Computed values

We ran DFT (r2SCAN) on Sc₂MgGa₉ (P4/mmm) and found that its mean Bader charge (Sc) is 1.42 e, its mean Bader charge (Mg) is 1.60 e and its mean Bader charge (Ga) is -0.49 e. We ran DFT (r2SCAN) on Mg₃Ti₂Al₁₈ (Fd-3m) and found that its field gradient Vzz (Ti) is -2.22 ×10²¹ V/m², its field gradient's asymmetry (Ti) is 0.00, its quadrupole coupling size (Ti) is 13.2 MHz and its highest NQR line (Ti) is 2.83 MHz. When Y₂FeSbO₇ (Imma) is calculated with r2SCAN+U, the hole mass (along a) is 1.6 m_e, the hole mass (along b) is 3.2 m_e and the hole mass (along c) is 7.7 m_e. When AgPd₂Se₃ (P-3m1) is calculated with DFT (r2SCAN), the absorption of a small sphere in water (400 to 700 nm) is 14 μm²/μm³ and the absorption of a small sphere in water (700 to 1350 nm) is 3.6 μm²/μm³. We ran DFT (r2SCAN) on MnRh₆Al₅ (Cmmm) and found that its states at the Fermi level is 0.15 per eV per atom. When CrRh₂Al₈ (Immm) is calculated with DFT (r2SCAN), the elastic constant (C11) is 267 GPa, the elastic constant (C12) is 77.8 GPa, the elastic constant (C13) is 113 GPa, the elastic constant (C22) is 203 GPa, the elastic constant (C23) is 81.3 GPa and the elastic constant (C33) is 171 GPa. We ran DFT (r2SCAN) on CsKNi(CN)4 (C2/c) and found that its shear modulus is 6.0 GPa, its Young's modulus is 15.8 GPa, its Poisson ratio is 0.33, its density is 2.60 g/cm³, its hydrostatic bulk modulus is 14.8 GPa and its universal anisotropy index is 4.1. When TiTa₂Ru₅B₂ (P4/mbm) is calculated with DFT (r2SCAN) (remark: metallic, and in good metals electrons carry most of the heat), the bulk over shear modulus is 1.75, the longitudinal sound speed is 6.52 km/s, the transverse sound speed is 3.71 km/s, the mean sound speed is 4.13 km/s, the Debye temperature is 524 K and the minimum lattice thermal conductivity is 1.4 W/(m K). When K₄Ce₃InS₈ (R-3m) is calculated with r2SCAN+rVV10, the nearest neighbours (In–S) is 2.74 Å, the nearest neighbours (Ce–S) is 2.84 Å and the nearest neighbours (K–S) is 3.17 Å. We ran DFT (r2SCAN) on SrNb₂S₄ (Pbcm) and found that its energy above hull is 0.0 meV/atom, its cohesive energy is 5.47 eV/atom and its density is 4.50 g/cm³. We ran DFT (r2SCAN) on Hf₃Sn (P6₃/mmc) and found that its field gradient Vzz (Hf) is -15.4 ×10²¹ V/m², its field gradient's asymmetry (Hf) is 0.56, its quadrupole coupling size (Hf) is 1254 MHz, its highest NQR line (Hf) is 260 MHz, its field gradient Vzz (Sn) is -2.50 ×10²¹ V/m² and its field gradient's asymmetry (Sn) is 0.00. When CsPd₂Cl₅ (Pnma) is calculated with r2SCAN+rVV10, the electron density of states mass is 5.2 m_e, the effective density of conduction states at 300 K is 3e+20 per cm³, the distance to the next conduction band is 0.00 eV, the hole mass is 11 m_e, the hole density of states mass is 12 m_e and the effective density of valence states at 300 K is 1.1e+21 per cm³. When CuZn₃ (Pmmn) is calculated with DFT (r2SCAN), the permittivity at 633 nm (ε1) is 6.9 and the permittivity at 633 nm (ε2) is 14. We ran DFT (r2SCAN) on Pd3Ge (Pm-3m) and found that its nearest neighbours (Pd–Ge) is 2.75 Å and its nearest neighbours (Pd–Pd) is 2.75 Å. We ran DFT (r2SCAN) on ZrTa₆C₃S₆ (C2/m) and found that its electrons per atom (filled shells, Zr 4d) is 2.8, its electrons per atom (filled shells, Ta 5d) is 3.8, its electrons per atom (filled shells, C 2p) is 3.3, its band centre from the Fermi level (filled shells, C 2p) is -5.31 eV, its electrons per atom (filled shells, S 3p) is 4.6 and its band centre from the Fermi level (filled shells, S 3p) is -4.74 eV. When Na₂Ag₂TiS₄ (I-42m) is calculated with r2SCAN+rVV10, the energy of formation is -1.02 eV/atom.